Computed values

Na3YBr6 (P21/c) / r2SCAN+rVV10 / electron density of states mass: 8.5 m_e / effective density of conduction states at 300 K: 6.3e+20 per cm³ / distance to the next conduction band: 0.00 eV / hole mass: 2.5 m_e / hole density of states mass: 3.1 m_e / effective density of valence states at 300 K: 1.4e+20 per cm³